{"compound": "trigonal Al3Cu2RhZr3", "space_group": "P31m, no. 157", "system": "Va_{Zr} (q = 0), 27-atom cell", "method": "GGA-PBEsol", "DOS within ~0.4 eV of E_F [states/eV per atom]": 0.771}
{"compound": "monoclinic Au5Hf", "space_group": "C2/m, no. 12", "system": "Va_{Au} (q = 0) (site 3 of 3), 36-atom cell", "method": "r²SCAN", "DOS within ~0.4 eV of E_F [states/eV per atom]": 0.414}
{"compound": "trigonal MoCr2W2ZrN6", "space_group": "P312, no. 149", "method": "r²SCAN", "DOS within ~0.4 eV of E_F [states/eV per atom]": 0.543}
{"compound": "monoclinic Ni8PtCoMn2", "space_group": "P2/m, no. 10", "system": "Al_{Ni} (site 2 of 5), 12.5% Al", "method": "r²SCAN", "DOS within ~0.4 eV of E_F [states/eV per atom]": 0.718, "spin polarization near the Fermi level [%]": -48.42, "net spin magnetic moment per cell [μ_B]": 13.85, "largest local spin magnetic moment μ_spin [μ_B]": 3.653}